GaCu2Ti (P4/mmm) by SevenNet-l3i5 (machine-learned potential) → shear modulus (Hill average) 40.55 GPa, Young's modulus (Hill average) 110.0 GPa, elastic constant C11 176.6 GPa, elastic constant C12 118.3 GPa, elastic constant C13 104.6 GPa, elastic constant C33 146.9 GPa
BiIn4Sb3 (P-43m) by GGA-PBEsol → shear modulus (Hill average) 18.77 GPa, Young's modulus (Hill average) 48.82 GPa, highest zone-centre vibration of the computed cell 169.0 cm⁻¹, energy of mixing from InSb and InBi in the F-43m structure 3.712 meV/atom, Poisson's ratio (Hill average) 0.300, longitudinal speed of sound in a polycrystal 3.297 km/s
MoLiCl6 (R-3) by PET-OMat-S (machine-learned potential) → shear modulus (Hill average) 7.41 GPa, Young's modulus (Hill average) 18.43 GPa, elastic constant C11 19.82 GPa, elastic constant C12 5.39 GPa, elastic constant C13 7.50 GPa, elastic constant C33 30.36 GPa
GaYH6 (R-3m) by PET-MAD-S 1.6 (machine-learned potential) → shear modulus (Hill average) 23.76 GPa, Young's modulus (Hill average) 61.81 GPa, elastic constant C11 115.6 GPa, elastic constant C12 34.86 GPa, elastic constant C13 14.40 GPa, elastic constant C33 109.1 GPa